| crystal | case | method | remark | thermodynamically stable charge state with E_F at the valence band maximum of amorphous In₃GaZn₂O₈ [e] | most stable charge state when E_F lies at the CBM of a-In₃GaZn₂O₈ [e] |
|---|---|---|---|---|---|
| Al-site Zn near the a-Al₂O₃/a-In₃GaZn₂O₈ interface | 0.7 Å into the amorphous Al2O3 from interface 2, at a site bonded to 5 O | HISS | one site in one model; shallow levels aren't counted | 0.00 | -1 |
| N substituting for O, with H added, near the a-HfO₂/a-In₃GaZn₂O₈ interface | 2.6 Å into the amorphous In3GaZn2O8 from interface 1 | TASK | one site in one model; shallow levels aren't counted; the passivant doesn't stay bonded at the defect; a nearby site is lower; a lower state of another sort isn't counted; includes a wider rearrangement of the stack; a more oxidized form may be more stable | 6 | 0.00 |